LaMg2As2 (C2/m) / HSE06 / calculated E_g: 0.00 eV